Simulation summary

formula	case	functional	remark	result
chlorinated monoclinic HfO2(-111), with 2.3 terminal Cl and 6.9 bridging Cl per nm²	recoil ejection of Cl from the surface, kick along the outward normal to the Cl atom, which has 3 Cl-Hf bonds to the surface and lies 0.47 Å below the highest atom, 1.31 nm² cell at 0 K	r2SCAN	on a coarse k-mesh that may miss the band edges	calculated energy gap of the slab prior to the recoil event 3.66 eV
amorphous SiO2 surface with 4.1 OH groups per nm²	band of the antisymmetric C-H stretch of CH3 bonded to O (the lower in wavenumber of 2 such; one mode per cell) at the reacting site after the step O-H* + O-Hf(OMe)3* → (O)2Hf(OMe)2* + MeOH (earlier: Hf(OMe)4 monomer binds at O-H and loses OMe as MeOH), computational cell 1.5 nm² in area	r2SCAN+rVV10	one small patch, and a learned potential made the glass; the product may have lower forms	average length of the stretching bonds 1.100 Å; bond-parallel Cartesian force constant k_∥ between the two bonded atoms 27.8 eV/Å²
Si(100)-(2×1):Br with one Br per dimer atom	etch step (*Si)2SiBr2 + F2(g) → (*Si)SiBr2F + *SiF (F2 breaking the Si-Si back bond; once the site has reacted with 1 Br2), simulation box with 1.18 nm² in-plane area	r2SCAN+rVV10	includes the strain of a crowded layer; its k-points omit Γ, so the gap may be too wide; one ligand starts as a bridge to another atom; other bonds change too	vacuum-referenced energy of the slab's highest occupied state after reaction and desorption of any volatile product -5.96 eV; bottom of the slab's unoccupied states relative to vacuum at the end of the step, with any evolved gas removed -4.34 eV
individual aluminum atom adsorbed on the (0001) surface of ruthenium under an equibiaxial compressive strain of 3%	-	PBEsol	not checked against measurements	minimum activation energy for surface diffusion by hopping 0.131 eV
[Ge(C2H3O2)2(OH)4]²⁻(aq)	octahedral, singlet, ligand bound by 2 carboxyl O; ligand, in any protonation state: acetate	ωB97M-V/SMD//B3LYP-D4 with 12 explicit outer waters	-	total IAO charge on the outer water molecules -0.70 e
β-gallia	defect pair of a Zn substitutional on Ga and Li in an interstitial position, S = 1/2 center of charge +1 and roughly C1 symmetry, on the Ga site coordinated by 4 O at 1.84 Å on average	DD-PBE0 on HSE06 geometries	-	total gallium spin population -0.02 electrons; total lithium spin population 0.00 electrons; total oxygen spin population 1.02 electrons; total zinc spin population 0.00 electrons
bare α-Al2O3(1-102)	F atom (bonded to Al of the surface; accepting an H bond from O) of reacted HF (split into F (on Al) and H (on O)), coverage 0.82 per nm²	r2SCAN ΔSCF on r2SCAN+rVV10 geometries	its lab check passed, but had no case like this; other products may be lower	F 1s binding energy (referenced to the vacuum level of the adsorbate-free surface, calibrated to one measured line) 689.71 eV